Compound  Symmetry  System  Method  Remark  Result  experimental value
HfVMnOs  F-43m  -  SevenNet-0 (machine-learned potential)  without LO-TO splitting  highest optical phonon frequency at Γ 165 1/cm  -
trigonal ScAlP$_2$  P3m1  -  DFT-LDA  -  CBM effective mass 0.84 m0  -
In4SeS3  P3m1  -  PET-OMAD-S+D3(BJ) (machine-learned potential)  -  cell volume per atom 25.4 Å3/atom  -
Ba3HfSn2O9  Cmmm  -  GGA-PBEsol  -  calculated density 7.630 g/cm³; average nearest-neighbor distance ⟨d$_{NN}$⟩ 2.232 Å; unit-cell parameter a 5.834 Å; b-axis length 17.50 Å; unit-cell edge length c 4.143 Å; avg. NN distance at the Sn site (5 neighbors) 2.065 Å  -
rhombohedral Ir$_3$VO$_6$  R3  -  rev-vdW-DF2  -  highest spin moment of any atom 1.784 Bohr magnetons  -
monoclinic ordered Sn$_{0.625}$Ge$_{0.375}$  Cm  +1% axial strain in the [010] direction  GGA-PBEsol  -  electronic DOS in a window of about ±0.2 eV centered on the Fermi energy 0.086 states/eV per atom; strain-induced change in total energy 0.586 meV per atom; longitudinal stress in uniaxial tension (+) or compression (−) 0.707 GPa  -
tetragonal Li$_5$HfNAs$_2$  P4/mmm  -  r2SCAN meta-GGA  -  electronic DOS in a window of about ±0.2 eV centered on the Fermi energy 0.074 states/eV per atom; VRH shear modulus G 50.90 GPa; E$_{VRH}$ 122.3 GPa; C11 131.7 GPa; C12 32.61 GPa; C13 17.66 GPa  -
tetragonal YSc$_2$N$_3$  P4/mmm  +1.5% equibiaxial strain in (100), other strain components zero  PET-MAD-S 1.6 (machine-learned potential)  -  strain-induced change in total energy 7.212 meV per atom; mean biaxial stress (tension positive) 5.968 GPa  -
trigonal NiCuIn$_3$  P3m1  -  GGA-PBE  -  formation energy -0.07 eV/atom  -
rhombohedral AlGaO$_3$  R3c  +1% axial strain in the [0001] direction  GLLB-SC  -  hole effective mass (harmonic mean over directions) 1.642 m0  -
CuAu-ordered GaAlAs2  P-4m2  -  GFN1-xTB (tight binding)  -  VRH shear modulus G 29.38 GPa; E$_{VRH}$ 76.08 GPa; ΔE relative to Pmc21 -3.19 meV per atom  -
rhombohedral HfTi$_2$Cr$_2$N$_5$  R3m  -  r2SCAN meta-GGA  doubtful  calculated bandgap 0.00 eV  -
LiAgCl2  R-3m  -0.8% uniaxial strain along [1-100]  SevenNet-l3i5 (machine-learned potential)  without LO-TO splitting  highest optical phonon frequency at Γ 255 1/cm  -
monoclinic InGa$_2$AlP$_4$  Pm  -  GGA-PBE  -  avg. NN distance at the P site (4 neighbors) 2.435 Å  -
Hg3ZnTe4  P-4m2  +2.4% biaxial strain in the (001) plane  r2SCAN meta-GGA  -  lowest ω$_{opt}$(Γ) (< 0 if imaginary) 22.81 1/cm  -
KCaWNbO6  No. 216  at 5 gigapascals  GGA-PBE  -  electronic DOS in a window of about ±0.2 eV centered on the Fermi energy 0.235 states/eV per atom  -
LaGaO3  Imma  -  DFT-LDA  doubtful: it includes the strain energy of another functional's geometry  ΔE relative to R-3c -0.62 meV per atom  -
trigonal In$_3$GaAl$_2$N$_6$  P3m1  -  DFT-LDA  -  calculated lowest direct bandgap 0.356 eV  -
orthorhombic Ta$_2$O$_5$  Cmmm  -  HSE06@PBE  -  calculated bandgap 3.98 eV  Ta2O5 (phase not stated): band gap 4.2 eV (300 K)
rhombohedral SrSnCSe  R3m  at a pressure of 2 GPa  GGA-PBEsol  doubtful  electronic DOS in a window of about ±0.2 eV centered on the Fermi energy 0.324 states/eV per atom  -
CoMoS$_2$Se$_2$  -  two-dimensional crystal, uniaxially strained in-plane by +1.5%, normal to a shortest lattice vector  GGA-PBE  -  resulting in-plane strain in the transverse direction -0.604 %  -
CrTiRu2O8  P2/m, #10  -  GGA-PBEsol  doubtful  cell volume per atom 10.0 Å3/atom  -
PbSe  -  two-dimensional crystal  DFT-LDA  -  electron affinity 3.48 eV  -
In2Ga4AlAs7  Imm2  on the lattice of In2Ga4AlP7  GGA-PBE  -  calculated lowest direct bandgap 0.948 eV  -